Simulation summary

| Formula | Case | Theory | Remark | Result |
|---|---|---|---|---|
| amorphous In-Ga-Zn-O (In:Ga:Zn = 1:2:1) | H on metal at interstitial H (charge -1) | DFT (r2SCAN) | such values missed their lab check, which had only other elements; a learned potential made the glass; most sites include a lasting rearrangement of the glass; most sites probably have a lower form | mean magnitude of the ²H quadrupolar coupling constant C_Q over 31 sites 0.066 MHz; min abs(C_Q) for ²H over 31 sites 0.031 MHz; unsigned quadrupolar coupling C_Q of the ²H nucleus, greatest value among 31 sites 0.102 MHz; 1σ dispersion in the magnitude of C_Q (e²qQ/h) for ²H over 31 sites 0.016 MHz; mean absolute value of C_Q(H-2) over the 7 sites bonded to 1 Ga 0.075 MHz; average absolute quadrupolar coupling constant C_Q of H-2, 11 sites bonded to 1 Ga and 1 Zn 0.061 MHz |
| amorphous oxide of Ga and Zn in the atomic ratio 1:2 | hydroxyl's H at interstitial H (charge -1; with two electrons trapped on metals) | LAK on r²SCAN geometries | such values missed their lab check, which had only other elements; a learned potential made the glass; some sites may ionize in a larger cell; some sites aren't minima in HSE06; most sites include a lasting rearrangement of the glass; most sites are probably less stable than at charge +1 | arithmetic mean of the ²H C_Q magnitudes at the 10 sites where the O carrying the H is bound to 1 Ga and 2 Zn 0.216 MHz; size of the quadrupole coupling C_Q of ²H, mean over the 6 sites where its O is bonded to 2 Zn 0.272 MHz; size of the quadrupole coupling C_Q of ²H, mean over the 8 sites where its O is bonded to 3 Zn 0.238 MHz |
| amorphous In-Ga-Zn-O (In:Ga:Zn = 1:3:6) | hydroxyl's H at interstitial H (charge +1) | HSE06 on r²SCAN geometries | such values missed their lab check, which had only other elements; a learned potential made the glass; some sites aren't minima in HSE06; some sites include a lasting rearrangement of the glass | arithmetic mean of the ²H C_Q magnitudes at the 3 sites where the O carrying the H is bound to 1 In and 1 Zn 0.261 MHz; arithmetic mean of the ²H C_Q magnitudes at the 6 sites where the O carrying the H is bound to 1 In and 2 Zn 0.218 MHz; size of the quadrupole coupling C_Q of ²H, mean over the 8 sites where its O is bonded to 3 Zn 0.215 MHz |
| amorphous oxide of In and Zn in the atomic ratio 1:1 | H on metal at an O vacancy holding two H (charge 0) | DFT (r2SCAN) | such values missed their lab check, which had only other elements; a learned potential made the glass; some sites aren't minima in HSE06; some sites include a lasting rearrangement of the glass | average absolute quadrupolar coupling constant C_Q of H-2, 3 sites bonded to 1 In and 1 Zn 0.066 MHz |
| amorphous In-Ga-Zn oxide (In:Ga:Zn = 1:3:2) | hydroxyl's H at an O vacancy holding two H (charge +2) | LAK on r²SCAN geometries | such values missed their lab check, which had only other elements; a learned potential made the glass; some sites include a lasting rearrangement of the glass | mean magnitude of the ²H quadrupolar coupling constant C_Q over 8 sites 0.245 MHz; min abs(C_Q) for ²H over 8 sites 0.194 MHz; unsigned quadrupolar coupling C_Q of the ²H nucleus, greatest value among 8 sites 0.285 MHz; 1σ dispersion in the magnitude of C_Q (e²qQ/h) for ²H over 8 sites 0.038 MHz |
| amorphous In-Ga-Zn-O (In:Ga:Zn = 1:1:4) | hydroxyl's H at interstitial H (charge +1) | HSE06 on r²SCAN geometries | such values missed their lab check, which had only other elements; a learned potential made the glass; most sites include a lasting rearrangement of the glass | mean magnitude of the ²H quadrupolar coupling constant C_Q over 23 sites 0.226 MHz; min abs(C_Q) for ²H over 23 sites 0.165 MHz; unsigned quadrupolar coupling C_Q of the ²H nucleus, greatest value among 23 sites 0.298 MHz; 1σ dispersion in the magnitude of C_Q (e²qQ/h) for ²H over 23 sites 0.036 MHz; arithmetic mean of the ²H C_Q magnitudes at the 4 sites where the O carrying the H is bound to 1 Ga and 2 Zn 0.207 MHz; arithmetic mean of the ²H C_Q magnitudes at the 6 sites where the O carrying the H is bound to 1 In and 2 Zn 0.218 MHz |
| non-crystalline Ga2O3 | hydroxyl's H at interstitial H (charge -1; with two electrons trapped on metals) | HSE06 on r²SCAN geometries | such values missed their lab check, which had only other elements; a learned potential made the glass; some sites may ionize in a larger cell; most sites include a lasting rearrangement of the glass | mean magnitude of the ²H quadrupolar coupling constant C_Q over 34 sites 0.236 MHz; min abs(C_Q) for ²H over 34 sites 0.115 MHz; unsigned quadrupolar coupling C_Q of the ²H nucleus, greatest value among 34 sites 0.308 MHz; 1σ dispersion in the magnitude of C_Q (e²qQ/h) for ²H over 34 sites 0.049 MHz; size of the quadrupole coupling C_Q of ²H, mean over the 29 sites where its O is bonded to 2 Ga 0.236 MHz; size of the quadrupole coupling C_Q of ²H, mean over the 3 sites where its O is bonded to 3 Ga 0.215 MHz |
| amorphous oxide of In and Ga in the atomic ratio 1:2 | H on metal at an O vacancy holding one H (charge -1; with two electrons trapped on metals) | DFT (r2SCAN) | such values missed their lab check, which had only other elements; a learned potential made the glass; some sites may ionize in a larger cell; some sites aren't minima in HSE06; some sites include a lasting rearrangement of the glass; most sites are probably less stable than at charge +1 | mean absolute value of C_Q(H-2) over the 3 sites bonded to 2 In 0.057 MHz; average absolute quadrupolar coupling constant C_Q of H-2, 7 sites bonded to 1 In and 1 Ga 0.068 MHz |
| InGaZnO4 (amorphous, quench rate = 3 K/ps) | H on metal at an O vacancy holding two H (charge +2) | HSE06 on r²SCAN geometries | such values missed their lab check, which had only other elements; a learned potential made the glass; some sites include a lasting rearrangement of the glass | mean magnitude of the ²H quadrupolar coupling constant C_Q over 8 sites 0.060 MHz; min abs(C_Q) for ²H over 8 sites 0.029 MHz; unsigned quadrupolar coupling C_Q of the ²H nucleus, greatest value among 8 sites 0.082 MHz; 1σ dispersion in the magnitude of C_Q (e²qQ/h) for ²H over 8 sites 0.016 MHz |
| amorphous oxide of Ga and Zn in the atomic ratio 5:1 | H on metal at an O vacancy holding two H (charge +2) | DFT (r2SCAN) | such values missed their lab check, which had only other elements; a learned potential made the glass | mean magnitude of the ²H quadrupolar coupling constant C_Q over 8 sites 0.085 MHz; min abs(C_Q) for ²H over 8 sites 0.068 MHz; unsigned quadrupolar coupling C_Q of the ²H nucleus, greatest value among 8 sites 0.105 MHz; 1σ dispersion in the magnitude of C_Q (e²qQ/h) for ²H over 8 sites 0.014 MHz |
| amorphous In-Ga-Zn-O (In:Ga:Zn = 5:1:3) | hydroxyl's H at interstitial H (charge -1; with two electrons trapped on metals) | HSE06 on r²SCAN geometries | such values missed their lab check, which had only other elements; a learned potential made the glass; most sites may ionize in a larger cell; some sites aren't minima in HSE06; most sites include a lasting rearrangement of the glass; most sites are probably less stable than at charge +1 | mean magnitude of the ²H quadrupolar coupling constant C_Q over 26 sites 0.211 MHz; min abs(C_Q) for ²H over 26 sites 0.056 MHz; unsigned quadrupolar coupling C_Q of the ²H nucleus, greatest value among 26 sites 0.302 MHz; 1σ dispersion in the magnitude of C_Q (e²qQ/h) for ²H over 26 sites 0.063 MHz; arithmetic mean of the ²H C_Q magnitudes at the 10 sites where the O carrying the H is bound to 2 In and 1 Zn 0.213 MHz; size of the quadrupole coupling C_Q of ²H, mean over the 4 sites where its O is bonded to 3 In 0.229 MHz |
| amorphous In-Ga-Zn-O (In:Ga:Zn = 2:3:1) | H on metal at an O vacancy holding two H (charge 0) | LAK on r²SCAN geometries | such values missed their lab check, which had only other elements; a learned potential made the glass; some sites include a lasting rearrangement of the glass | mean magnitude of the ²H quadrupolar coupling constant C_Q over 16 sites 0.077 MHz; min abs(C_Q) for ²H over 16 sites 0.039 MHz; unsigned quadrupolar coupling C_Q of the ²H nucleus, greatest value among 16 sites 0.112 MHz; 1σ dispersion in the magnitude of C_Q (e²qQ/h) for ²H over 16 sites 0.019 MHz |
| amorphous In-Ga-Zn oxide (In:Ga:Zn = 10:1:1) | hydroxyl's H at an O vacancy holding two H (charge +2) | LAK on r²SCAN geometries | such values missed their lab check, which had only other elements; a learned potential made the glass; some sites include a lasting rearrangement of the glass | mean magnitude of the ²H quadrupolar coupling constant C_Q over 7 sites 0.249 MHz; min abs(C_Q) for ²H over 7 sites 0.121 MHz; unsigned quadrupolar coupling C_Q of the ²H nucleus, greatest value among 7 sites 0.301 MHz; 1σ dispersion in the magnitude of C_Q (e²qQ/h) for ²H over 7 sites 0.066 MHz |
| amorphous In-Ga-Zn oxide (In:Ga:Zn = 4:2:3) | hydroxyl's H at interstitial H (charge -1; with two electrons trapped on metals) | HSE06 on r²SCAN geometries | such values missed their lab check, which had only other elements; a learned potential made the glass; most sites may ionize in a larger cell; some sites include a lasting rearrangement of the glass; most sites are probably less stable than at charge +1 | mean magnitude of the ²H quadrupolar coupling constant C_Q over 24 sites 0.232 MHz; min abs(C_Q) for ²H over 24 sites 0.117 MHz; unsigned quadrupolar coupling C_Q of the ²H nucleus, greatest value among 24 sites 0.292 MHz; 1σ dispersion in the magnitude of C_Q (e²qQ/h) for ²H over 24 sites 0.050 MHz |